First-principles data

Crystal; Case; Functional; Remark; Result
NH3 adsorbed on the ZrAl3(110) surface, D0₂₃ structure, Al-terminated; -; rev-vdW-DF2; -; "ΔE_ZPE upon adsorption 0.1 eV; q_ads (Bader) -0.05 e; adsorption-induced work function shift Δφ for a surface area of 1.47 nm² per adsorbate -0.60 eV; harmonic ν_max of the adsorbate 3415 cm⁻¹"
tetragonal SrTiO3; substitutional Ru on the Ti site (Ru_Ti), charge +2, spin 1, about C1 symmetry, nucleus: O with 1 Ru at 1.88 Å, 1 Ti at 2.12 Å and 2 Sr at 2.70 to 2.73 Å, 1.88 Å from the atom with the most spin; PBEsol on HSE06 geometries; some of the distortion may be the host's own; "Fermi contact hyperfine coupling a_iso of ¹⁷O -1.14 MHz; ¹⁷O anisotropic HFCC A_aniso (A∥ = A_iso + 2A_aniso) -8.42 MHz; ¹⁷O quadrupole coupling constant -2.64 MHz; net unpaired spin inside the atomic Voronoi polyhedron 0.101 electrons"
amorphous In-Ga mixed oxide with a molar In-to-Ga ratio of 2:1; "In atom (bonded to 6 O; to 5 O without the defect; 3.72 Å from the defect) at an O vacancy with one H 4.4 Å away (charge +1; as H on metal; the missing O was bonded to 1 In and 2 Ga; the metals nearest to the vacant site are Ga at 2.1 Å, Ga at 2.5 Å, In at 2.7 Å, In at 3.1 Å and Ga at 3.2 Å)"; DFT-r2SCAN; "such values missed their lab check, which had only other elements; a learned potential made the glass"; "C_Q (e²qQ/h) of ¹¹⁵In -190 MHz; asymmetry parameter η of the electric field gradient tensor 0.44"
bare amorphous Al2O3; "etch step *AlF2 + HF(g) → *AlF2-F + H (on 1 O), where F is shared with Al (HF splitting its H-F bond; once the site has reacted with 2 HF), at a site with one Al that starts bonded to F at 1.67, F at 1.75, O at 1.87, O at 1.89 and O at 1.94 Å, 1.11 nm² cell"; r2SCAN+rVV10; "one patch of a glass that a learned potential made; other bonds change too; the product isn't quite the equation's"; ZPE correction to the reaction energy (separated reactants → product) 0.06 eV
SiH2I at Ni-terminated Ni2Si(100) (δ phase, b < a < c axis convention) precovered by 5.7 Cl per nm²; 1.05 nm² surface supercell; rev-vdW-DF2; "this method missed its lab check on clean surfaces; a pose with a barely broken bond is lower; an adsorbed state may be short-lived"; ΔE_ads relative to the clean surface (positive = weaker adsorption) 0.52 eV
fluorinated m-HfO2(-111) at a coverage of 18.3 F atoms nm⁻²; "surface F atom (bonded to 3 Hf; 3.6 Å below the adsorbate-free surface's top heavy atom; one of 2 alike) beside intact adsorbed InMe3, surface concentration Γ = 0.76 nm⁻²"; r2SCAN on r2SCAN+rVV10 geometries; "the surface is metastable, as it has a lower form; partly dissociated, with a bond stretched by over 18%; at best metastable, as a reacted form is lower; a bond of the surface opens"; "ground-state partial charge on F from Bader analysis -0.78 e; atoms-in-molecules (AIM) charge on F with the core vacancy present and its charge counted -0.06 e; range of initial-state F 1s core-level shifts among like atoms (max − min) 0.19 eV"
amorphous In-Zn mixed oxide with a molar In-to-Zn ratio of 1:1; "In atom (bonded to 6 O; to 5 O without the defect; 2.68 Å from the defect) (the higher in coupling of 2 such) at interstitial H (charge -1; as a hydroxyl; nearest metals Zn at 2.6 Å, Zn at 2.6 Å, In at 2.7 Å, In at 2.7 Å and Zn at 3.0 Å)"; HSE06 on r2SCAN geometries; "such values missed their lab check, which had only other elements; a learned potential made the glass; it may ionize in a larger cell; metals trap two of the electrons, and in HSE06 such forms are almost never as stable as charge +1; includes a lasting rearrangement of the glass"; C_Q (e²qQ/h) of ¹¹⁵In 301 MHz
amorphous In-Ga-Zn-O (In:Ga:Zn = 2:1:3); "In atom (bonded to 6 O; 3.91 Å from the defect) at an O vacancy (charge +2; the missing O was bonded to 2 In and 2 Zn; nearest metals In at 2.4 Å, In at 2.4 Å, Zn at 2.6 Å, Zn at 3.4 Å and Zn at 3.5 Å)"; DFT-r2SCAN; "such values missed their lab check, which had only other elements; a learned potential made the glass"; "C_Q (e²qQ/h) of ¹¹⁵In 163 MHz; asymmetry parameter η of the electric field gradient tensor 0.56"
Ru(0001) slab with H adatoms in threefold fcc sites at full monolayer coverage; "surface Ru atom (bonded to 2 H and 9 Ru, and to Si of the adsorbate; 0.1 Å above the adsorbate-free surface's top heavy atom; one of 2 alike) beside intact adsorbed SiCl2, surface concentration Γ = 0.99 nm⁻²"; RPBE ΔSCF on r2SCAN+rVV10 geometries; "its lab check passed, but had no case like this; a bond of the surface opens"; "BE(Ru 3d5/2) relative to the Fermi edge with single-line experimental calibration 279.80 eV; ΔBE(Ru 3d5/2) vs. the substrate peak -0.19 eV"
low-density amorphous InGaZnO4 (5.24 g/cm³); "Ga atom (neighbours O at 1.84, 1.84 and 1.89 Å; nearest metal Zn at 2.83 Å; 1.85 Å from the defect) with the most spin in its sphere at an O vacancy holding one H (charge 0; as H on metal; the missing O was bonded to 2 In, 1 Ga and 1 Zn; nearest metals Zn at 1.7 Å, Ga at 1.9 Å, In at 2.3 Å, In at 2.6 Å and In at 3.9 Å)"; LAK on r2SCAN geometries; "not checked against measurements; a learned potential made the glass; the isotropic part lacks core polarization; this form is never the stable one in HSE06"; "⁶⁹Ga isotropic hyperfine coupling constant 1652 MHz; smallest-magnitude principal component of the ⁶⁹Ga HFC tensor 1588 MHz; principal value of A(⁶⁹Ga) with the second-largest magnitude 1589 MHz; largest-magnitude ⁶⁹Ga A-tensor principal component 1779 MHz"
m-WO3(001), initially bare, θ(HF) = 2.8 nm⁻²; removal of one surface atom as WO2F2(g), surface unit cell of 1.08 nm²; RPBE//r2SCAN+rVV10; "not checked against measurements; an upper bound"; energy required for removal at the least strongly held site found, any ligands being taken from the surface 1.18 eV
freestanding (001)-oriented antipolar Pbca ZrO2 thin film with a thickness of 6 cation layers; indices based on a 10.1 × 5.3 × 5.1 Å cell, adsorbate-free, 1 Si on the Zr sublattice per 53 Å² cell, dopants at surface cation sites; one-shot HSE06 on r2SCAN+rVV10 orbitals and geometries; the same calculation in r2SCAN+rVV10 missed its lab check; Si segregation energy relative to the slab centre (negative if favourable) -2.485 eV per Si
amorphous In-Ga mixed oxide with a molar In-to-Ga ratio of 1:5; "Ga atom (bonded to 4 O; 2.73 Å from the defect) at an O vacancy holding one H (charge +1; as H on metal; the missing O was bonded to 1 In and 2 Ga; nearest metals Ga at 1.6 Å, In at 2.3 Å, Ga at 2.7 Å, Ga at 2.9 Å and Ga at 3.2 Å)"; DFT-r2SCAN; "such values missed their lab check; a learned potential made the glass; includes a lasting rearrangement of the glass"; "⁷¹Ga C_Q 16.7 MHz; asymmetry parameter η of the electric field gradient tensor 0.42"
surface step SiH4* + F* → SiH3* + HF* on the Si-terminated Mo3Si(110) surface carrying 17.7 preadsorbed F per nm²; 1.35 nm² surface supercell; r2SCAN+rVV10//rev-vdW-DF2; "the same calculation in rev-vdW-DF2 missed its lab check on clean surfaces' barriers; the surface itself rearranges; the layer rearranges into a higher form than its reference, and a lower one may exist; only an estimate, as no saddle converged; it binds differently on the clean surface"; transition-state energy relative to that on the clean surface, both referenced to the gas phase 3.37 eV
Al(CH3)2Cl adsorbed on Al-terminated γ-TiAl(110) precovered with 4.4 N(CH3)2 per nm²; 1.37 nm² surface supercell; rev-vdW-DF2; "this method missed its lab check on clean surfaces; it binds differently on the clean surface"; ΔE_ads relative to the clean surface (positive = weaker adsorption) 0.80 eV
amorphous In-Ga-Zn oxide (In:Ga:Zn = 4:2:3); O atom (of those within 4 Å) whose 1s level changes most at an O vacancy (charge 0); DFT-r2SCAN; "such values missed their lab check; a learned potential made the glass; some sites may ionize in a larger cell; some sites include a lasting rearrangement of the glass"; ⟨abs(C_Q)⟩ of ¹⁷O over 4 sites bonded to 1 In, 1 Ga and 1 Zn 4.19 MHz